amorphous InGaZnO4 generated with a cooling rate of 270 K/ps, Ga atom (bonded to 4 O; 3.54 Å from the defect) at an O vacancy (charge +2; the missing O was bonded to 3 In and 1 Ga; nearest metals In at 2.2 Å, In at 2.3 Å, Ga at 2.3 Å, In at 2.7 Å and In at 3.4 Å) by r2SCAN (remark: such values missed their lab check; a learned potential made the glass; the structure isn't a minimum in HSE06) -> ⁷¹Ga NMR quadrupolar coupling parameter C_Q -17.3 MHz, quadrupolar asymmetry parameter η_Q 0.68